{"formula": "monoclinic O7Sc2V2", "sg": "C2/m", "xc": "DFT-r2SCAN", "a-axis length [Å]": 6.251, "unit-cell parameter b [Å]": 8.914, "c-axis length [Å]": 5.091, "density ρ [g/cm³]": 3.611, "mean nearest-neighbour distance [Å]": 1.841, "conventional-cell β [deg]": 99.97}
{"formula": "tetragonal AlPt2W", "sg": "P4/mmm", "xc": "DFT-PBEsol", "elastic stiffness c13 [GPa]": 204.9, "elastic stiffness c33 [GPa]": 363.0, "elastic stiffness c44 [GPa]": 90.53, "polycrystalline Poisson's ratio ν (Hill average)": 0.330, "longitudinal wave velocity of the polycrystalline aggregate [km s⁻¹]": 4.795, "vt (polycrystal) [km s⁻¹]": 2.416}
{"formula": "tetragonal Mg3Ni2Rh", "sg": "P4/mmm", "xc": "r2SCAN+rVV10", "D(E) averaged from about 0.2 eV below to about 0.2 eV above EF [states/eV per atom]": 0.364}
{"formula": "tetragonal AgFe2Ni3", "sg": "P4/mmm", "xc": "DFT-r2SCAN", "remark": "doubtful: it relaxed to a cell whose proportions differ from the given one's by over 8%; without LO-TO splitting", "top zone-centre optical mode [cm^-1]": 269}